Computed values

Crystal & Theory & Remark & Result \\
\hline
SrZrO$_{3}$/Ba$_{0.5}$Sr$_{0.5}$Zr$_{0.25}$Hf$_{0.75}$O$_{3}$ interface, strained to SrZrO$_{3}$ (001) & a dielectric-dependent hybrid + spin-orbit coupling & this method failed a lab check: barrier for electrons & conduction band discontinuity ΔE$_{c}$ (positive if higher in Ba$_{0.5}$Sr$_{0.5}$Zr$_{0.25}$Hf$_{0.75}$O$_{3}$) -0.018 eV \\
MgRh on SiGe(001) & r2SCAN & - & interfacial energy -0.53 J/m² \\
La (111)/CoSi$_{2}$ (111) stack & r2SCAN+rVV10 & this method failed its lab check & reversible work per unit area to separate the interface into two free surfaces 3.78 J/m²; effective work of adhesion min(W$_{sep}$, 2γ_metal) 1.70 J/m²; wetting angle θ 0 ° \\
β-AlGaO$_{3}$/β-Ga$_{0.75}$Al$_{1.25}$O$_{3}$ interface, strained to β-Al$_{0.5}$Ga$_{1.5}$O$_{3}$ (010) & a dielectric-dependent hybrid + spin-orbit coupling & - & conduction band discontinuity ΔE$_{c}$ (positive if higher in β-Ga0.75Al1.25O3) 0.198 eV; computed energy gap of β-AlGaO$_{3}$ 6.261 eV; computed energy gap of β-Ga0.75Al1.25O3 6.528 eV \\
hexagonal CuAlO$_{2}$ (10$\bar{1}$0)/cubic AgBr (100) heterojunction & r2SCAN+rVV10 with HSE06 band edges & - & valence band discontinuity ΔE$_{v}$ (positive if higher in CuAlO$_{2}$) 0.03 eV; conduction band discontinuity ΔE$_{c}$ (positive if higher in CuAlO$_{2}$) 1.59 eV \\
trigonal Ta$_{2}$C (0001)/trigonal HfS$_{2}$ (0001) & r2SCAN+rVV10 & this method failed a lab check: work of separation & work per unit area to separate the interface into two free surfaces 1.87 J/m² \\
ScAu on AlGaN2(0001) & r2SCAN & - & interfacial energy 0.02 J/m² \\
tetragonal MgSiAs$_{2}$ (110)/tetragonal CdSiAs$_{2}$ (110), lattice match 2 & r2SCAN+rVV10 & - & reversible work per unit area to separate the interface into two free surfaces 0.95 J/m²; smallest atom-to-atom distance between the two slabs 2.34 Å; interface dipole -0.12 eV \\